Calculated properties

DFT (r2SCAN) gives SnMgCaPBr<sub>3</sub> in Pmmm (remark: doubtful: the cell and its end members may not have kept one structure) a mixing enthalpy with respect to P4/mmm Mg<sub>2</sub>SnPBr<sub>3</sub> and P4/mmm Ca<sub>2</sub>SnPBr<sub>3</sub> of 14.64 meV/atom.